Computed values

According to r2SCAN ΔSCF on r2SCAN+rVV10 geometries, a B atom (in B2H5; bonded to 3 H and B, and to Si and Ni of the surface) of reacted B2H6 (split into B2H5 (on Ni and Si) and H (on Si)) on clean NiSi(010) surface (indexed in Pnma with b as the shortest axis) (coverage = 0.89/nm2) (remark: its lab check passed, but had no case like this; the thin slab distorts; the surface is metastable, as it has a lower form; other products may be lower) has a B 1s core-electron binding energy (CEBE) from EF on a scale anchored to one measured line of 189.80 eV.

At the HSE06 ΔSCF on r2SCAN+rVV10 geometries level, a B atom (bonded to 3 Cl, and to N of the surface) of intact adsorbed BCl3 on adsorbate-free β-Si₃N₄(0001) (coverage = 0.67/nm2) (remark: its lab check passed, but had no case like this; the surface is metastable, as it has a lower form; at best metastable, as a reacted form is lower; less sure, as electrons probably drifted into a level that the hole pulls down) shows a B 1s core ionization energy (relative to the vacuum level of the surface with no adsorbate, calibrated using one experimental peak) of 199.61 eV.

At the PBEsol ΔSCF on r2SCAN+rVV10 geometries level, a B atom (bonded to 3 H, and to 3 Ir of the surface) of intact adsorbed BH3 on 0.25 ML O(fcc)/Ir(111)-(2×2) (coverage = 0.98/nm2) (remark: its lab check passed, but had no case like this; at best metastable, as a reacted form is lower) shows a B 1s core-electron binding energy (CEBE) from EF on a scale anchored to one measured line of 189.34 eV.

According to HSE06 ΔSCF on r2SCAN+rVV10 geometries, a B atom (in BF2; bonded to 2 F, and to C of the surface) of reacted BF3 (split into CH3BF2 (with CH3 from the slab, with no bond to the surface) and F (on Si)) on CH₃-terminated Si(111) (one CH₃ per surface Si atom) (coverage = 0.87/nm2) (remark: its lab check passed, but had no case like this; other products may be lower; less sure, as electrons probably drifted into a level that the hole pulls down) has a B 1s core ionization energy (relative to the vacuum level of the surface with no adsorbate, calibrated using one experimental peak) of 198.14 eV.

At the r2SCAN ΔSCF on r2SCAN+rVV10 geometries level, a B atom (in BCl2; bonded to 2 Cl, and to 3 Ru of the surface) of the adsorbed product of the step BCl3 → BCl2* + Cl* on bare Ru(0001) (coverage 0.99 per nm²) (remark: its lab check passed, but had no case like this; the product may have lower forms) shows a B 1s core-electron binding energy (CEBE) from EF on a scale anchored to one measured line of 190.09 eV.

At the HSE06 ΔSCF on r2SCAN+rVV10 geometries level, a B atom (in B2H6; bonded to 3 H, and to Ge of the surface) of reacted B2H6 (rearranged) on p(2×2) asymmetric-dimer reconstruction of clean Ge(100) (coverage = 0.78/nm2) (remark: its lab check passed, but had no case like this; other products may be lower) shows a B 1s core ionization energy (relative to the vacuum level of the surface with no adsorbate, calibrated using one experimental peak) of 192.95 eV.

At the PBEsol ΔSCF on r2SCAN+rVV10 geometries level, a B atom (in B2H5; bonded to 4 H and B) of the adsorbed product of the step O-H* + B2H6 → O-B2H5* + H2 on (101) surface of α-cristobalite SiO₂ with a single-silanol density of 4.9 nm⁻² (coverage = 0.61/nm2) (remark: its lab check passed, but had no case like this; the product may have lower forms) shows a B 1s core ionization energy (relative to the vacuum level of the surface with no adsorbate, calibrated using one experimental peak) of 195.70 eV.

According to r2SCAN ΔSCF on r2SCAN+rVV10 geometries, a B atom (bonded to 4 H and B; one of 2 alike) of intact adsorbed B2H6 on hydroxylated m-HfO₂(1̄11) slab with 2.3 singly coordinated and 2.3 bridge-bonded OH groups per nm² of surface (coverage = 0.76/nm2) (remark: its lab check passed, but had no case like this; at best metastable, as a reacted form is lower) has a B 1s core ionization energy (relative to the vacuum level of the surface with no adsorbate, calibrated using one experimental peak) of 195.57 eV.